Calculated properties

[r2SCAN+rVV10] amorphous Zr77Y23 oxide (remark: a learned potential made the glass; this method failed its lab check; its conductivities tend to be low): Allen-Feldman thermal conductivity at 100 K = 0.486 W m-1 K-1, Allen-Feldman thermal conductivity at 150 K = 0.686 W m-1 K-1, Allen-Feldman thermal conductivity at 200 K = 0.826 W m-1 K-1, Allen-Feldman thermal conductivity at 250 K = 0.922 W m-1 K-1, Allen-Feldman thermal conductivity at 400 K = 1.07 W m-1 K-1, Allen-Feldman thermal conductivity at 500 K = 1.11 W m-1 K-1
[HSE06] non-crystalline Al₂HfO₅, Cl in an interstitial position (Clᵢ) (remark: this method missed its lab check; a learned potential made the glass; only 2 of 6 sites gave a value): standard deviation over sites of the vertical charge transition level above the VBM, charge 0 to +1 = 0.23 eV